a 4-atom W cluster on α-cristobalite SiO2(101) with 4.9 Si-H per nm², lowest form found, unreacted with the surface by rev-vdW-DF2 (remark: the same calculation in r2SCAN+rVV10 missed its lab check; rests on an intact structure that is metastable against reacting with the surface) -> binding energy per atom against isolated adatoms (positive if bound) 3.97 eV, energy to detach one atom as an isolated adatom 5.69 eV, energy per atom relative to the bulk metal 4.36 eV, binding energy per atom against free atoms (positive if bound) 4.37 eV